Computed values

Q: What does hybrid DFT (HSE06) give for PbCr2I6 [C2/m, No. 12]?
A: The net spin moment is 0.89 Bohr magnetons per atom.

Q: What does hybrid DFT (HSE06) give for Mo2W7 [P-3m1, No. 164] (on the lattice of Ti2W7)?
A: The computed band gap is 0.00 eV.